First-principles data

gaseous Si(OH)2, name: dihydroxosilicon | ωB97M-V without VV10//ωB97X-D3(BJ) | magnitude of the dipole moment 1.75 D
wz-AlN alloyed with P at an anion fraction of 4.17%, stress-free, Al48P2N46 cell | r2SCAN+rVV10 (remark: not checked against measurements) | unit-cell parameter a 3.136 angstrom | c-axis length 5.018 angstrom
bare Ru(0001), Pt atom (in C9H15Pt; bonded to 8 C) of the adsorbed product of the step Pt(MeCp)Me3 → C9H15Pt* + H* (Pt(MeCp)Me3 dissociates at a C-H bond of the ring's methyl), coverage 0.99 per nm² | PBEsol ΔSCF on r2SCAN+rVV10 geometries (remark: not checked against measurements; the product may have lower forms; a charge-transfer final state, so the main line may lie higher; less sure for a transition metal in a compound) | core-level Pt 4f7/2 binding-energy shift (relative to Pt bonded to 8 C in gaseous Pt(MeCp)Me3, after adding the adsorbate-free surface's work function) -0.31 eV
OH-terminated MgO(111) (initial bridging hydroxyl density 13.1 nm⁻²) with 13.1 OH/nm² exchanged for Cl, removal of one surface atom as MgCl2(g), 0.92 nm² cell | RPBE//r2SCAN+rVV10 (remark: not checked against measurements; a rebuilt layer, which a real surface needn't reach; an upper bound) | ΔE_removal at the most favorable site found, with any ligands drawn from the surface 1.98 eV
α-Al2O3 (R-3c), S migration by the vacancy mechanism, path: the lowest for long-range travel, on O's site, paired with a vacancy of O, charge +2 | r²SCAN (remark: a rival form or path lies close; not checked against measurements) | activation volume for migration (positive when the barrier increases with pressure) 4.2 Å3 | rate of change of the diffusion barrier with equibiaxial tensile strain in the (001) plane -198 meV/% | minimum strain derivative of the migration barrier over orientations, uniaxial stress along [100] (tensile strain positive) -108 meV/% | maximum strain derivative of the migration barrier over orientations, uniaxial stress along [100] (tensile strain positive) -34 meV/%
diamond(111), with one H on each top C atom, gain peak (mostly the bend of CH bonded to three C) in the infrared difference spectrum (after less before, reacting groups only, field normal to the surface, 20 cm-1 line width) of the step C-H* + MoO2Cl2 → C-MoO2Cl* + HCl, 0.9 nm² cell | r2SCAN+rVV10 (remark: not checked against measurements; the product may have lower forms) | gain in integrated IR intensity per cell, taken as that of one line of matching height 1.3 km/mol
the aqueous oxidation of the Si-Si bond of Si(OH)-Si across the dimer of a nine-atom cage cut from Si(100) and capped with H (a cluster model of silicon) by peracetic acid, 3 further explicit waters, etchant at 1 mol/L, multistep oxidation | r2SCAN-D4/SMD//B3LYP-D4 (remark: this method missed its lab check; in ωB97M-V/SMD it lies below a neighboring minimum, so is no barrier from that side) | activation free energy ΔG‡ from the isolated reactants to TS1 at 25 °C (H transfer with formation of the Si-O bond) 62.1 kJ mol⁻¹
C2H6 on the Si/Ti-terminated C54 TiSi2(131) surface (a < b < c setting) | detailed balance with unit sticking on optB88-vdW//rev-vdW-DF2 (remark: the same calculation in rev-vdW-DF2 missed its lab check on binding energies) | log₁₀ of the desorption rate coefficient in s⁻¹ at 200 °C 8.9 | log₁₀ of the desorption rate coefficient in s⁻¹ at 300 °C 9.9 | log₁₀ of the desorption rate coefficient in s⁻¹ at 400 °C 10.5